Computed values

[rev-vdW-DF2] outward diffusion of N at the Ti(0001) surface, 1.9 N atoms/nm², from its most stable site 2.15 to 4.3 Å deep to that up to 2.15 Å deep (remark: this method missed its lab check; magnetic, but relaxed without spin): overall barrier height excluding zero-point energy = 2.12 eV, zero-point vibrational energy (ZPVE) correction to the barrier height = -0.04 eV, preexponential factor A at 300 °C = 9.4e+12 s⁻¹
[r2SCAN+rVV10] hydroxylated monoclinic ZrO₂(1̄11) with 4.5 bridging OH/nm², reaction O-H* + Zr(NMe2)4 → O-Zr(NMe2)3* + HNMe2 (first ligand exchange), 1.33 nm² surface cell (remark: this method missed its lab check on barriers; a higher saddle may lie on the way; a lower path may exist; the path ends above the lowest product, and the step's own rise may be far lower): overall energy barrier including desorption (largest rise from any state to a later one) = 0.73 eV
[BEEF-vdW on rescaled rev-vdW-DF2 geometries] outward diffusion of N at the Si-terminated C49-TiSi2(021) surface, axes a < c < b, 1.2 N atoms/nm², from its most stable site up to 2.37 Å deep to that on the surface (remark: not checked against measurements; the real surface would probably be partly covered by its own adatoms): overall barrier height excluding zero-point energy = 0.86 eV
[r2SCAN+rVV10] AlN(101̄0) terminated by Al–NH₂ and N–H groups (one per surface Al and N, respectively), reaction N-H* + Ti(NMe2)4 → N-Ti(NMe2)3* + HNMe2 (first ligand exchange), 0.93 nm² supercell (remark: this method missed its lab check on barriers; other bonds change too; the path ends above the lowest product, and the step's own rise may be far lower): overall energy barrier including desorption (largest rise from any state to a subsequent one) = 1.39 eV
[rev-vdW-DF2//r2SCAN+rVV10] ScF₃(100), fivefold site, ligand transfer F* + SiBr4 → Br* + SiFBr3, which hands Br to a top Sc atom (originally bonded to 5 F), 1.62 nm² surface cell (remark: r2SCAN+rVV10 missed its lab check on barriers; a more strongly bound state lies off this path): overall barrier including desorption (largest rise from any state to a later one) = 0.26 eV
[r2SCAN+rVV10] (011̄2) surface of α-AlF₃ at its hexacoordinate site, ligand transfer F* + BCl3 → Cl* + BFCl2, which hands Cl to a top Al atom (originally bonded to 6 F), 1.92 nm² surface cell (remark: this method missed its lab check on barriers; a lower path may exist; a more strongly bound state lies off this path): overall barrier including desorption (largest rise from any state to a later one) = 0.83 eV
[ωB97M-V//r2SCAN+rVV10] hydroxylated bixbyite Y2O3(111), with 3.1 bridging OH per nm², reaction O-Y(MeCp)2* + H2O → O-Y(MeCp)(OH)* + MeCpH (co-reactant's ligand exchange; following O-H* + Y(MeCp)3 → O-Y(MeCp)2* + MeCpH; the grafted Y is bonded to one O and one OH of the surface), 1.94 nm² cell (remark: r2SCAN+rVV10 missed its lab check on barriers; the barrier may be largely the molecule's release from another site; the path ends above the lowest product, and the step's own rise may be far lower): overall energy barrier including desorption (largest rise from any state to a later one) = 1.48 eV
[BEEF-vdW on rescaled rev-vdW-DF2 geometries] outward migration of silicon at Pt(111), silicon at 2.1 atoms/nm², resurfacing from the most favorable site at most 2.15 Å deep to the most favorable surface site (remark: not checked against measurements; metastable, as a structure with a displaced host atom lies lower; a lower route may have been missed; a lower minimum on the inner side makes the barrier from there higher; the saddle leads to a state with a displaced host atom): overall barrier height excluding zero-point energy = 0.69 eV
[r2SCAN+rVV10] hydroxylated monoclinic HfO₂(1̄11) surface with terminal and bridging OH densities of 2.3 and 2.3 nm⁻², respectively, reaction O-H* + ZrCp(NMe2)3 → O-Zr(C5H5)(NMe2)2* + HNMe2 (first ligand exchange), 1.31 nm² surface cell (remark: this method missed its lab check on barriers; no saddle was found; the barrier from the intact adsorbed state is unknown; the path ends above the lowest product, and the step's own rise may be far lower): overall energy barrier including desorption (largest rise from any state to a later one) = 0.87 eV
[rev-vdW-DF2] outward migration of atomic nitrogen at the scandium-terminated (010) surface of ScSi, axes c < a < b, 1.7 N atoms/nm², from its most stable site 2.15 to 4.3 Å deep to that up to 2.15 Å deep (remark: not checked against measurements; run without spin, though it may be magnetic): overall barrier height excluding zero-point energy = 1.10 eV, zero-point vibrational energy (ZPVE) correction to the barrier height = -0.02 eV, preexponential factor A at 300 °C = 6e+12 s⁻¹
[HSE06-D3(BJ)//r2SCAN+rVV10 with a ωB97M-V cluster correction] α-cristobalite SiO₂(101) with 4.9 OCH₃ per nm², etch step (*O)3Si(OCH3) + HF(g) + NH3(g) → (*O)2SiF(OCH3) + *OH + NH3(g) (HF breaking the Si-O back bond, with NH3 as the proton's relay), 1.63 nm² surface cell (remark: r2SCAN+rVV10 missed its lab check on barriers; a better way to the gas may need less): overall energy barrier (largest increase from any state to a subsequent one, including desorption) = 1.45 eV
[RPBE//r2SCAN+rVV10] β-Si3N4(0001) with 6.0 NH2 and 6.0 NH per nm², reaction N-H* + Al(OiPr)3 → N-Al(OiPr)2* + iPrOH (first ligand exchange), 1.50 nm² cell (remark: r2SCAN+rVV10 missed its lab check on barriers; the path ends above the lowest product, and the step's own rise may be far lower): overall energy barrier including desorption (largest rise from any state to a subsequent one) = 1.17 eV